Relaxed structures from a DFT study of the aqueous cleavage of the Si-N bond of Si(OH)3-NHSi(NH2)3 (a cluster model of silicon nitride) by water (helped by H3PO4); 3 further explicit waters

They can include metastable forms and fragments. Learned potentials proposed many of the starting structures.

The reactants' complex (21 H, 4 N, 11 O, 1 P and 2 Si atoms, singlet), relaxed in B3LYP-D4 in a continuum of water:
39
pbc="F F F"
N 1.993 -0.334 -1.17
Si 1.363 1.403 -1.193
N 2.181 2.053 0.167
N 1.7 2.093 -2.698
N -0.309 1.308 -0.914
Si -1.656 1.117 -1.975
O -2.834 0.371 -1.13
O -1.174 0.349 -3.335
O -2.254 2.521 -2.59
O -1.666 0.56 3.091
O 0.603 -1.472 1.083
P -0.847 -2.106 0.808
O -1.076 -3.143 1.998
O -1.895 -1.019 0.887
O -0.751 -2.894 -0.462
O -1.487 -1.895 4.305
O 1.061 0.763 2.454
O 0.197 -1.89 -2.741
H 3.012 -0.416 -1.268
H 1.556 -0.896 -1.931
H 3.177 1.844 0.264
H 2.039 3.048 0.349
H 1.13 1.889 -3.517
H 2.653 2.336 -2.959
H -0.547 1.179 0.071
H -2.522 -0.208 -0.374
H -0.702 -0.514 -3.204
H -2.64 3.157 -1.971
H -0.726 0.812 2.976
H -1.852 0.054 2.262
H 1.71 -0.822 -0.298
H 0.667 -0.68 1.691
H 0.316 -2.605 -3.382
H -0.709 -1.935 4.883
H -1.225 -2.706 2.893
H 1.485 1.275 1.716
H 1.742 0.665 3.137
H -0.178 -2.307 -1.914
H -1.533 -0.954 3.993

The products' complex (21 H, 4 N, 11 O, 1 P and 2 Si atoms, singlet), relaxed in B3LYP-D4 in a continuum of water:
39
pbc="F F F"
N 0.325 -1.048 1.516
Si 1.736 -0.848 0.357
N 2.267 -2.473 0.213
N 1.313 -0.293 -1.173
N 2.638 0.409 1.111
Si -0.277 2.927 0.358
O 0.911 2.582 1.437
O 0.327 2.594 -1.121
O -1.67 2.144 0.654
O -0.7 4.5 0.568
O -2.944 0.066 -2.189
P -2.477 -0.945 -1.185
O -1.41 -1.87 -1.911
O -3.687 -1.932 -0.776
O -1.956 -0.433 0.135
O -1.388 2.061 -3.069
O -0.187 -3.742 -0.527
O 0.134 0.95 3.573
H 0.268 -1.985 1.93
H -0.58 -0.896 0.992
H 2.98 -2.664 -0.493
H 2.5 -2.985 1.066
H 0.76 -0.88 -1.794
H 1.088 0.695 -1.303
H 3.466 0.731 0.605
H 1.571 1.86 1.236
H -0.313 2.42 -1.872
H -1.766 1.177 0.428
H 2.884 0.29 2.095
H 0.725 -3.409 -0.324
H 0 5.168 0.54
H -0.972 -2.587 -1.351
H -4.148 -2.323 -1.537
H -0.937 1.738 -3.863
H -1.953 1.301 -2.76
H -0.06 -4.54 -1.063
H 0.312 -0.367 2.308
H 0.839 0.939 4.238
H 0.382 1.669 2.952

An intermediate (21 H, 4 N, 11 O, 1 P and 2 Si atoms, singlet), relaxed in B3LYP-D4 in a continuum of water:
39
pbc="F F F"
N 1.223 0.382 -2.577
Si 0.878 2.001 -1.762
N -0.559 2.465 -2.614
N 2.158 3.08 -1.994
N 0.47 1.616 -0.165
Si 1.34 0.55 0.9
O 1.384 -1.096 0.643
O 1.845 1.087 2.405
O 2.814 0.829 0.035
O -0.763 -2.867 1.099
O -1.093 -1.037 -2.112
P -2.26 -0.567 -1.292
O -2.584 0.957 -1.61
O -3.61 -1.324 -1.743
O -2.201 -0.789 0.201
O -0.384 -0.786 4.228
O -0.412 0.35 1.824
O -1.244 -3.324 3.734
H 1.425 0.453 -3.581
H 2.032 -0.076 -2.141
H -0.542 2.34 -3.629
H -0.889 3.415 -2.429
H 3.021 2.976 -1.467
H 2.312 3.523 -2.898
H -0.472 1.883 0.112
H 0.633 -1.666 0.904
H 2.77 1.369 2.402
H 3.441 0.094 0.064
H -1.392 -2.196 0.722
H -0.74 -3.595 0.46
H 0.387 -0.248 -2.452
H -1.825 1.497 -2.022
H -3.777 -1.285 -2.699
H 0.532 -0.816 4.542
H -0.659 -1.734 4.133
H -1.12 -0.064 1.256
H -0.404 -0.107 2.715
H -1.084 -3.265 2.758
H -0.652 -4.024 4.048

An intermediate (21 H, 4 N, 11 O, 1 P and 2 Si atoms, singlet), relaxed in B3LYP-D4 in a continuum of water:
39
pbc="F F F"
N -1.942 -0.606 2.875
Si -0.37 -0.188 1.992
N 0.17 -1.616 1.193
N 0.751 0.159 3.211
N -0.794 1.078 0.953
Si -1.969 1.127 -0.348
O -1.653 0.394 -1.865
O -3.429 1.965 -0.228
O -1.189 2.667 -0.91
O 1.174 2.547 -1.668
O 0.111 -1.524 -2.088
P 1.604 -0.967 -2.124
O 1.972 -0.7 -0.584
O 1.657 0.364 -2.842
O 2.479 -2.054 -2.676
O -2.634 -0.398 0.236
O 2.394 -4.408 -1.293
O 2.619 1.807 0.388
H -2.655 -0.701 2.125
H -1.904 -1.482 3.41
H -0.481 -2.017 0.516
H 0.532 -2.366 1.785
H 1.736 -0.063 3.077
H 0.636 0.959 3.83
H -0.188 1.893 1.024
H -1.317 1.012 -2.531
H -4.153 1.402 0.081
H -1.736 3.209 -1.496
H 1.318 1.653 -2.183
H 1.531 -4.793 -1.506
H -0.593 -0.813 -1.966
H 1.336 -1.112 0.099
H 1.735 2.424 -0.839
H -3.137 -0.904 -0.415
H 0.15 2.61 -1.359
H 2.419 -3.56 -1.803
H -2.26 0.13 3.519
H 3.566 1.999 0.311
H 2.516 0.87 0.099

An intermediate (21 H, 4 N, 11 O, 1 P and 2 Si atoms, singlet), relaxed in B3LYP-D4 in a continuum of water:
39
pbc="F F F"
N -1.639 -0.224 2.702
Si 0.01 -0.251 1.838
N 0.141 -1.868 1.222
N 1.235 -0.036 2.979
N -0.022 0.998 0.71
Si -1.113 1.25 -0.641
O -2.384 2.347 -0.535
O -0.942 0.369 -2.112
O -2.125 -0.113 -0.041
O 2.314 1.479 -2.056
O 0.026 -2.012 -2.217
P 1.6 -2.07 -2.138
O 1.989 -1.752 -0.642
O 2.188 -0.891 -2.986
O 2.093 -3.382 -2.621
O -0.03 2.525 -1.238
O -4.674 0.668 0.381
O 3.592 0.416 0.157
H -2.367 -0.329 1.979
H -1.755 -0.977 3.391
H -0.69 -2.233 0.752
H 0.456 -2.569 1.898
H 1.521 -0.772 3.62
H 1.506 0.886 3.313
H 0.769 1.639 0.758
H -3.237 1.969 -0.261
H -0.409 0.838 -2.771
H -2.178 -0.867 -0.644
H 2.165 0.069 -2.597
H -3.783 0.242 0.286
H -0.382 -1.08 -2.15
H 1.24 -1.838 0.083
H 2.81 1.285 -1.227
H -0.437 3.126 -1.876
H 1.456 1.897 -1.767
H -4.797 0.776 1.336
H -1.815 0.663 3.191
H 4.532 0.24 0.003
H 3.134 -0.419 -0.078

An intermediate (21 H, 4 N, 11 O, 1 P and 2 Si atoms, singlet), relaxed in B3LYP-D4 in a continuum of water:
39
pbc="F F F"
N 1.463 0.622 3.107
Si 0.488 0.988 1.801
N -0.455 2.356 2.065
N 1.368 1.4 0.256
N -0.317 -0.518 1.291
Si 0.685 -2.297 0.977
O 0.977 -2.231 2.621
O -0.823 -2.839 0.483
O 1.565 -3.735 0.642
O 0.307 -0.717 -2.508
O -2.187 2.176 -3.148
P -1.813 1.998 -1.585
O -0.429 2.594 -1.47
O -1.724 0.415 -1.365
O -2.898 2.517 -0.705
O -3.277 -1.619 -0.15
O 1.617 -1.402 -0.104
O 1.336 1.694 -3.366
H 1.716 -0.342 3.316
H 1.932 1.321 3.677
H -0.933 2.5 2.952
H -0.898 2.872 1.308
H 2.144 2.056 0.405
H 1.752 0.533 -0.157
H -0.853 -0.328 0.431
H 1.549 -2.94 2.948
H -0.814 -3.741 0.128
H -2.911 -0.836 -0.607
H 0.786 0.067 -2.871
H 0.815 -0.979 -1.71
H -1.034 -0.759 1.985
H 1.31 -4.523 1.141
H -0.952 -0.04 -1.852
H 0.721 1.845 -0.452
H -2.469 -2.105 0.118
H 2.369 -1.902 -0.458
H -3.084 1.875 -3.371
H 2.234 1.894 -3.062
H 0.737 2.129 -2.71

An intermediate (21 H, 4 N, 11 O, 1 P and 2 Si atoms, singlet), relaxed in B3LYP-D4 in a continuum of water:
39
pbc="F F F"
N 1.137 -3.835 2.142
Si 0.496 -2.431 1.449
N 0.379 -2.545 -0.254
N -1.004 -1.965 2.166
N 1.487 -0.939 1.746
Si 0.992 0.796 0.911
O -0.59 0.639 1.388
O 1.509 0.17 -0.525
O 2.105 1.493 1.929
O -2.109 -1.707 -1.325
O -2.909 1.143 0.169
P -2.612 1.889 -1.216
O -1.862 0.777 -2.106
O -3.913 2.281 -1.829
O -1.593 2.987 -0.977
O 2.142 3.304 -1.73
O 0.57 2.453 0.198
O 0.715 1.274 -2.912
H 2.01 -4.246 1.818
H 0.938 -4.089 3.107
H 0.494 -3.464 -0.679
H 0.886 -1.83 -0.781
H -1.851 -2.367 1.759
H -1.08 -2.012 3.184
H 1.535 -0.775 2.76
H -0.854 -0.254 1.755
H 1.275 0.617 -1.372
H 2.154 2.459 1.897
H -1.264 -2.017 -0.901
H -2.77 -1.738 -0.615
H -2.065 0.971 0.673
H -1.981 -0.184 -1.807
H 2.463 -1.112 1.478
H 1.675 2.702 -2.354
H 1.928 4.203 -2.025
H -0.352 2.632 -0.253
H 1.242 2.844 -0.441
H 0.921 0.744 -3.696
H -0.244 1.131 -2.726
